Simulation summary

GGA-PBEsol run on PbS2O5 [P21/c], (001) plane strained biaxially by +1% finished: distance from lead to the furthest atom in its first coordination sphere = 3.178 angstrom, out-of-plane strain normal to (001) = -0.227 %
GGA-PBE run on PZT 50/50 [Amm2], -2% uniaxial strain parallel to [010] finished: distance from lead to the furthest atom in its first coordination sphere = 3.006 angstrom, avg. transverse strain ε_T = 2.002 %